{"compound": "PbCuAsO4", "space_group": "P2/c, monoclinic", "system": "temperature: 300", "method": "r2SCAN+U+rVV10", "lattice thermal conductivity along c at 300 K by the Boltzmann equation in r2SCAN+U [W/(m K)]": 2.36}
{"compound": "Mg3WO6", "space_group": "R-3, rhombohedral", "system": "temperature: 300, grain: 20", "method": "r2SCAN+U", "lattice thermal conductivity along c at 300 K by the Boltzmann equation in r2SCAN+U [W/(m K)]": 3.40}
{"compound": "ScTe2", "space_group": "Pnma, orthorhombic", "system": "temperature: 300", "method": "r2SCAN+U+rVV10", "lattice thermal conductivity along c at 300 K by the Boltzmann equation in r2SCAN+U [W/(m K)]": 1.64, "rise in the lattice thermal conductivity in r2SCAN+U with dispersion forces at 300 K with one isotope of each element [%]": 1.4}
{"compound": "HfSnO4", "space_group": "P2/c, monoclinic", "system": "temperature: 300", "method": "r2SCAN+U", "lattice thermal conductivity along c at 300 K by the Boltzmann equation in r2SCAN+U [W/(m K)]": 18.25, "rise in the lattice thermal conductivity in r2SCAN+U at 300 K with one isotope of each element [%]": 1.2}
{"compound": "TiGe2O6", "space_group": "P4_2/mnm, tetragonal", "system": "temperature: 300", "method": "r2SCAN+U", "lattice thermal conductivity along c at 300 K by the Boltzmann equation in r2SCAN+U [W/(m K)]": 22.96}